compound  symmetry  case  theory  result
Pt2NiZn  I4/mmm  spins alternating (110) planes  DFT-PBEsol  N(E) within ~0.4 eV of E_F 0.952 states/eV per atom; largest on-site spin moment 0.655 μB; energy with respect to the ferromagnetically initialized state 4.94 meV per Ni atom
CdZnTi4  Pmmn  -  DFT-r2SCAN  N(E) within ~0.4 eV of E_F 0.758 states/eV per atom
AlHf7C2N2  Pmm2  (001) biaxial strain, ε = +3%  DFT-r2SCAN  N(E) within ~0.4 eV of E_F 0.465 states/eV per atom; E_strain 33.58 meV per atom; half-trace of the in-plane stress tensor (compression negative) 11.15 GPa
Cu8RhCoPt4  P2/m  -  SOGGA  N(E) within ~0.4 eV of E_F 0.636 states/eV per atom; spin polarization near the Fermi level -26.12 %; largest on-site spin moment 1.655 μB